Simulation summary

| compound | system | method | remark | result |
|---|---|---|---|---|
| one Hf atom on free-standing pristine monolayer GaS | - | RPBE on r2SCAN+rVV10 geometries | not checked against measurements; a trap on the path costs more to leave; the highest hop lies on one face, not in the crossing | barrier to cross the sheet from its landing position 0.11 eV |
| HNMe2 adsorbed on Si(111), with one Cl on each top Si atom | coverage 0.87 per nm², intact | HSE06-D3//r2SCAN+rVV10 | not checked against measurements | E$_{ad}$ (negative values indicate attraction to the surface) -0.26 eV |